CH3CCHC(CH2)O* dissociation to CH2CCHC(CH2)O* + H* at the (110) surface of molybdenum by RPBE//rev-vdW-DF2 (remark: not checked against measurements) -> energy of reaction with all species adsorbed separately -0.09 eV
a-SiO2 (4.1 OH/nm²), reaction [C4H9O3P]H* + Hf(NMe2)4 → [C4H9O3P]Hf(NMe2)3* + HNMe2 (Hf(NMe2)4 = tetrakis(dimethylamido)hafnium) at a full inhibitor layer of butylphosphonic acid (bound by BuPO3H2 + OH* → PC4H10O3* + H2O; 3.4 per nm²), less one molecule per cell,, lateral cell area: 1.45 nm² by ωB97M-V//r2SCAN+rVV10 (remark: not checked against measurements; a chelated product may be lower; one patch of a glass that a learned potential made; the slab has a lower form) -> adsorbed-product state energy with respect to the isolated reactants -3.36 eV, ΔEr for non-interacting reactants going to non-interacting products -2.25 eV
reaction Ru(EtCp)(dmpd)* + H* → Ru(EtCp)* + Hdmpd* on Ru(10-11), Hdmpd: 2,4-dimethyl-1,3-pentadiene, dmpd: 2,4-dimethylpentadienyl by optB88-vdW//rev-vdW-DF2 (remark: this method puts whole depositions too far uphill) -> energy of reaction with all species adsorbed separately -2.92 eV
breaking of the H–Si bond of surface-bound SiH, giving H* and Si*, on Rh(211) predosed to 20.6 Si per nm², simulation cell of 1.07 nm² in the surface plane by RPBE//rev-vdW-DF2 (remark: not checked against measurements; the surface itself rearranges; the layer rearranges into a lower form than its reference; an adsorbed state may be short-lived; the layer has a lower arrangement that the search missed) -> energy of reaction with all species adsorbed separately 0.25 eV